[B3LYP-D4/C-PCM with 12 explicit outer waters] Fe(HP2O7)(OH)(H2O)3⁻ (aq), octahedral, sextet, ligand bound by 2 phosphoryl O, protonated at phosphoryl O; ligand, in any protonation state: pyrophosphate: mean bond length from Fe to the ligand's phosphoryl O = 2.015 Å, mean bond length from Fe to hydroxide = 1.885 Å, mean bond length from Fe to water = 2.131 Å, number of hydrogen bonds donated to the outer waters = 5, number of hydrogen bonds accepted from the outer waters = 8
[B3LYP-D4/C-PCM with 12 explicit outer waters] [Fe(C2H7O7P2)(H2O)4]²⁺ complex in water, octahedral, sextet, ligand bound by 2 phosphoryl O, protonated at alcohol O and phosphoryl O ×3; ligand, in any protonation state: 1-hydroxyethane-1,1-diphosphonate: mean bond length from Fe to the ligand's phosphoryl O = 1.980 Å, mean bond length from Fe to water = 2.061 Å, number of hydrogen bonds donated to the outer waters = 11, number of hydrogen bonds accepted from the outer waters = 4